Computed values

We ran DFT (PBE) on a (100) film of CoNi3Si4 (about 8 Å thick (on the ordered crystal's own axes), with Sn for the outermost Si) and found that its nearest-neighbor distance averaged over all atoms is 2.307 Å, its out-of-plane distance between the outermost atoms is 7.656 Å and its minimum distance d_min from a substitution site to any atom in the rest of the slab is 2.580 Å. When the (11-20) surface of millerite (NiS) [R3m] (14.1 Å film) is calculated with DFT (PBEsol), the DOS near E_F (about ±0.2 eV) is 0.424 states/eV per atom. When Se3S [Im-3m, cubic] is calculated with rev-vdW-DF2, the bulk modulus B is 76 GPa. When CuInS2 (I-42d) is measured, the ionisation energy is 5.05 eV. We ran DFT (PBE) on a chalcopyrite CuInS2(110) slab (5.9 Å thick film) and found that its ionization energy is 5.22 eV.